Calculated properties

| Formula | Symmetry | Case | Theory | Remark | Result |
|---|---|---|---|---|---|
| Cl atom transfer from adsorbed AlCl3 to the Al-terminated RuAl(100) surface, leaving AlCl2* | - | - | r2SCAN+rVV10//rev-vdW-DF2 | the same calculation in rev-vdW-DF2 missed its lab check; no saddle was found on the path | energy of the highest point on the proposed path relative to the adsorbed reactant 0.69 eV; top of the proposed energy profile, with the gas-phase reactant as the zero of energy -1.97 eV |
| reactant complex of the gas-phase abstraction Ru(dmbd)(CO)3 + H → Ru(CH3C(CH2)C(CH2)CH2)(CO)3 + H2 | - | doublet; dmbd: 2,3-dimethylbutadiene | r2SCAN-D4//ωB97X-D3(BJ) | not checked against measurements | H − H(separated reactants) at 298 K -84.9 kJ mol⁻¹ |
| AlHMe2 adsorbed on bare W(110) | - | coverage 0.88 per nm², intact | rev-vdW-DF2 | at best metastable, as a reacted form is lower in r2SCAN+rVV10 | shortest adsorbate–surface Al–W distance 2.70 angstrom |
| SiH2Br_ads on molybdenum (110) | - | - | RPBE//rev-vdW-DF2 | the same calculation in rev-vdW-DF2 missed its lab check; some starts fell apart, so it may be short-lived | E_form (ref. SiH4(g), HBr(g), H2(g)) -2.34 eV |
| a parallel bilayer of MoSe2 on WSe2 in AbA BcB stacking | - | sites lettered from the bottom, anions in capitals, strained to a common lattice | DFT-LDA | not checked against measurements | VBM energy with the top-side vacuum level set to zero -5.318 eV; conduction-band minimum (CBM) measured from the upper-surface vacuum level -4.116 eV |
| TMS-functionalized α-cristobalite SiO2(101) with 2.4 O-TMS and 2.4 OH per nm² | - | N atom (in a molecule with no bond to the surface; bonded to 2 H and C; accepting an H bond from O, donating 2 H bonds to O) of intact adsorbed aniline, adsorbate coverage of 0.61 per nm² | r2SCAN ΔSCF on r2SCAN+rVV10 geometries | not checked against measurements; one of several forms of this termination | N 1s binding energy shift relative to N bonded to 2 H and C in gas-phase aniline -1.35 eV; initial-state part of the N 1s shift (relative to N bonded to 2 H and C in gaseous aniline) -0.20 eV; final-state (screening) part of the N 1s shift (relative to N bonded to 2 H and C in gaseous aniline) -1.15 eV |
| pristine Pt(111) | - | ordered monolayer of the thiol C11H24S (R-SH → RS* + ½ H2, R = undecyl), Γ = 3.75 molecules nm⁻², 1/cell | BEEF-vdW on rev-vdW-DF2 geometries | this kind of calculation missed its lab check; such changes were mostly too negative | work-function modification Δϕ due to the coating -1.91 eV |
| isolated slab with 8 metal-atom layers built from bulk antipolar Pbca ZrO2 in the (010) orientation | - | pristine surface, indexed using lattice parameters 10.1, 5.3 and 5.1 Å | r2SCAN+rVV10 | not checked against measurements | cation interlayer distance d_1,2, counted from the surface and averaged over the two sides of the slab 2.521 angstrom; cation interlayer distance d_2,3, counted from the surface and averaged over the two sides of the slab 2.643 angstrom; cation interlayer distance d_3,4, counted from the surface and averaged over the two sides of the slab 2.635 angstrom; cation interlayer distance d_4,5, counted from the surface and averaged over the two sides of the slab 2.629 angstrom |
| C2H5 adlayer on Al-terminated Al3Ta(110) | - | surface cell area 1.4 nm² | optB88-vdW//rev-vdW-DF2 | not checked against measurements | mean formation energy per adsorbate at 0.7 per nm², against CH4(g) and H2(g) 0.93 eV; mean formation energy per adsorbate at 2.2 per nm², against CH4(g) and H2(g) 0.95 eV; mean formation energy per adsorbate at 2.9 per nm², against CH4(g) and H2(g) 0.95 eV; mean formation energy per adsorbate at 4.3 per nm², against CH4(g) and H2(g) 0.97 eV; mean formation energy per adsorbate at 5.0 per nm², against CH4(g) and H2(g) 1.02 eV; mean formation energy per adsorbate at 5.7 per nm², against CH4(g) and H2(g) 1.10 eV |
| monolayer SnTe in the SnS structure | - | in a form with the polar displacement turned along the zigzag axis, on the polar form's lattice | r2SCAN+rVV10 | not checked against measurements | ΔE vs. the polar structure 10.71 meV per 4-atom cell |
| P21/c monoclinic phase of ZrO2 with Dy dopants at 12.5% of cation sites and charge-neutralizing O vacancies at 3.12% of sites | - | zero external stress, random alloy modelled by one Zr28Dy4O62 SQS | DFT-LDA | not checked against measurements | one third of the trace of the optical dielectric tensor 5.12 |
| amorphous TiO2 with 4.1 OH per nm² | - | reaction Ru(tmm)(CO)3 → Ru(tmm)(CO)2* + CO (Ru(tmm)(CO)3 = tricarbonyl(trimethylenemethane)ruthenium), 1.46 nm² cell, gas at 10 Pa | transition-state theory on HSE06-D3(BJ)//r2SCAN+rVV10 | r2SCAN+rVV10 missed its lab check on sticking probabilities; a lower path may exist; one patch of a glass that a learned potential made; with estimated vibrations | log₁₀ of the net reaction rate per surface site (s⁻¹) at 150 °C, side reactions ignored -11.0; log₁₀ of the net reaction rate per surface site (s⁻¹) at 250 °C, side reactions ignored -9.1; log₁₀ of the net reaction rate per surface site (s⁻¹) at 350 °C, side reactions ignored -7.8; log₁₀ of the net reaction rate per surface site (s⁻¹) at 450 °C, side reactions ignored -6.8 |
| amorphous mixed oxide of indium, gallium and zinc in the atomic proportions 1:3:2 | - | Zn atom (bonded to 4 O; 2.97 Å from the defect) at interstitial H (charge -1; as a hydroxyl; nearest metals Ga at 2.4 Å, Zn at 2.6 Å, In at 2.9 Å, Zn at 3.0 Å and Zn at 3.0 Å) | HSE06 on r2SCAN geometries | such values missed their lab check; a learned potential made the glass; metals trap two of the electrons, and in HSE06 such forms are almost never as stable as charge +1; includes a lasting rearrangement of the glass | ⁶⁷Zn quadrupole coupling constant (C_Q) -32.9 MHz |
| [B(C2O4)(OH)(H2O)] species in an aqueous medium | - | tetrahedral, singlet, ligand bound by 2 carboxyl O; ligand, in any protonation state: oxalate | ωB97M-V/SMD//B3LYP-D4 with no outer waters | - | highest occupied molecular orbital (HOMO) energy -10.687 eV; energy of the lowest unoccupied molecular orbital (which may be diffuse) 0.420 eV; Gibbs energy of solvation in a continuum solvent -142.0 kJ mol⁻¹; dipole moment μ 12.67 D |
| tetragonal WSi2 | #139 | (112) surface, outer planes as cut: Si/Si/W/Si at depths of 0.0/0.7/1.3/2.0 Å, axes: 3.2 × 3.2 × 7.9 Å | RPBE//rev-vdW-DF2 | not checked against measurements | E_surf (at mid-range chemical potentials) 1.9 J m-2 |
| reactant complex for gas-phase oxidative addition of HCl to Pt(CH3)2(CO) to give PtH(CH3)2Cl(CO) | - | multiplicity: singlet | ωB97X-D3(BJ) | - | interatomic distance R(Cl-H) for the bond cleaved during the reaction 1.29 angstrom; Cl–H Mayer BO (bond cleaved in the reaction) 0.94; r_Pt–Cl (bond formed during the reaction) 2.53 angstrom; Mayer bond index of the Pt-Cl bond that the reaction creates 0.28; r_Pt–H (bond formed during the reaction) 2.94 angstrom; Mayer bond index of the Pt-H bond that the reaction creates 0.00 |